{"formula": "OSG (SiCOH) with one methyl group per Si atom (modeled as Si22C22O33H66)", "case": "one Ar atom, bottleneck of one cell, d(center–nearest atom) = 1.81 Å in the unperturbed host, guest–host d_min = 2.67 Å for Ar···H", "xc": "rev-vdW-DF2 on r²SCAN+rVV10 geometries", "remark": "not checked against measurements; the glass is a bond-switching model; the top is approximate, as no saddle converged", "barrier to permeation (highest point of the easiest path through the glass, relative to the free gas) [eV]": 0.34, "barrier to diffusion (highest point of the easiest path through the glass, relative to the lowest site) [eV]": 0.56}
{"formula": "amorphous mixed oxide of indium, gallium and zinc in the atomic proportions 1:1:2", "case": "O atom (bonded to 1 In and 3 Zn; 3.66 Å from the defect) at an O vacancy holding two H (charge +2; as one H on metal and a hydroxyl; the missing O was bonded to 3 In and 1 Zn; nearest metals Zn at 1.9 Å, In at 2.0 Å, In at 2.3 Å, In at 2.9 Å and Zn at 3.7 Å)", "xc": "r²SCAN", "remark": "not checked against measurements; a learned potential made the glass; without the cell's charged background, about 0.2 eV higher per unit of positive charge; with the core hole its sign may differ", "initial-state O 1s binding-energy shift (relative to its element's mean in the defect-free film) [eV]": 0.19, "initial-state O 1s binding-energy shift (relative to the same atom without the defect) [eV]": 0.08}
{"formula": "solid Co(C12H13)2 (C12H13 has SMILES Cc1cc2c(C)ccc(C)[c-]2c1)", "case": "P-1 molecular crystal with 1 formula unit in the primitive unit cell", "xc": "rev-vdW-DF2", "density [g/cm³]": 1.314}
{"formula": "pair of neutral Ni and Mo atoms in vacuum", "case": "lowest-lying state found, rV(r)/(Z_1Z_2) in atomic units", "xc": "scalar-relativistic r²SCAN", "remark": "not checked against measurements", "screening function (0.25 Å apart)": 0.175, "screening function (0.3 Å apart)": 0.135, "screening function (0.35 Å apart)": 0.105, "screening function (0.4 Å apart)": 0.0838, "screening function (0.45 Å apart)": 0.0671, "screening function (0.5 Å apart)": 0.0545}